Computed values

compound & symmetry & system & functional & remark & result \\
\hline
monoclinic HfO2 & P21/c & interstitial Ir, net spin 1 μB at charge +4 and 0 μB at charge +3 & HSE06 + one-dimensional multiphonon theory & an unsure charge correction; the host also self-traps holes; the repulsion is overstated; such values missed their lab check badly, and real capture can be far faster & hole capture cross section by direct multiphonon emission at room temperature for the defect in charge state +3 5e-22 cm²; hole capture cross section by direct multiphonon emission at 150 K for the defect in charge state +3 4e-24 cm²; hole capture cross section by direct multiphonon emission at 450 K for the defect in charge state +3 4.5e-21 cm²; nonradiative hole capture coefficient at room temperature, direct multiphonon emission, for a centre initially in charge state +3 3.3e-15 cm³/s; local Arrhenius activation energy of the cross-section for capturing a hole at charge +3, near 300 K 0.15 eV \\
β-Si$_{3}$N$_{4}$ & - & Os$_{\mathrm{Si}}$, total magnetic moment 1 μB for q = -3 and 2 μB for q = -4 & r2SCAN + one-dimensional multiphonon theory with HSE06 coupling & one charge is never the lowest (negative U); the spin is unsure; an unsure charge correction; the repulsion is overstated; such values missed their lab check badly, and real capture can be far faster & σ$_{n}$ (direct multiphonon, 300 K, q = -3) 9.7e-23 cm² \\
GaN & - & Sc$_{\mathrm{Ga}}$-v$_{\mathrm{N}}$ associate, overall spin moment 0 μB when the defect charge is +3, 1 μB when it is +2, metastable arrangement when it is +3 & HSE06 + one-dimensional multiphonon theory & the pair isn't bound at some charges; the repulsion is overstated; such values missed their lab check badly, and real capture can be far faster & hole capture cross section by direct multiphonon emission at room temperature for the defect in charge state +2 8.8e-21 cm²; hole capture cross section by direct multiphonon emission at 150 K for the defect in charge state +2 4.9e-23 cm²; hole capture cross section by direct multiphonon emission at 450 K for the defect in charge state +2 8.4e-20 cm²; nonradiative hole capture coefficient at room temperature, direct multiphonon emission, for a centre initially in charge state +2 8.9e-14 cm³/s; local Arrhenius activation energy of the cross-section for capturing a hole at charge +2, near 300 K 0.16 eV \\
4H-SiC & P6$_{3}$mc & Ta$_{\mathrm{i}}$, total magnetic moment 1 μB for q = +4 and 0 μB for q = +3 & HISS + one-dimensional multiphonon theory with HSE06 coupling & the same atoms are lower as another defect; an unsure charge correction; the repulsion is overstated; depends on where the coupling is taken; such values missed their lab check badly, and real capture can be far faster & hole capture cross section by direct multiphonon emission at room temperature for the defect in charge state +3 1e-21 cm² \\
beta-Ga$_{2}$O$_{3}$ & - & Te$_{\mathrm{O}}$, on O bonded to 3 Ga at 1.91 Å on average, magnetization 1 μB per cell at charge +5 and 0 μB per cell at charge +4 & r2SCAN + one-dimensional multiphonon theory with HSE06 coupling & it has rearranged away from the named sites; one charge is never the lowest (negative U); the same atoms are lower as another defect; an unsure charge correction; from an extrapolated curve; other routes probably dominate; such values missed their lab check badly, and real capture can be far faster & σ$_{n}$ (direct multiphonon, 300 K, q = +5) 2.3e-20 cm² \\
quartz (SiO$_{2}$) & P3$_{2}$21 & Cu$_{\mathrm{i}}$, overall spin moment 1 μB when the defect charge is 0, 0 μB when it is -1, metastable arrangement when it is -1 & DD-r2SCAN + one-dimensional multiphonon theory with HSE06 coupling & one charge is never the lowest (negative U); from an extrapolated curve; such values missed their lab check badly, and real capture can be far faster & σ$_{n}$ (direct multiphonon, 300 K, q = 0) 1.1e-15 cm² \\
InGaZnO4 & P2/m & Se on O's site, with its cations ordered, on the O site with 1 Ga + 3 In neighbours at a mean 2.15 Å, net spin 1 μB at charge +1 and 0 μB at charge 0, in a metastable form at charge +1 & HSE06 + one-dimensional multiphonon theory & one charge is never the lowest (negative U); the carrier changes its orbital on the way; from an extrapolated curve; other routes probably dominate; such values missed their lab check badly, and real capture can be far faster & hole capture cross section by direct multiphonon emission at room temperature for the defect in charge state 0 2.3e-16 cm²; hole capture cross section by direct multiphonon emission at 150 K for the defect in charge state 0 3.6e-16 cm²; hole capture cross section by direct multiphonon emission at 450 K for the defect in charge state 0 1.7e-16 cm²; nonradiative hole capture coefficient at room temperature, direct multiphonon emission, for a centre initially in charge state 0 1.9e-09 cm³/s; local Arrhenius activation energy of the cross-section for capturing a hole at charge 0, near 300 K -0.02 eV \\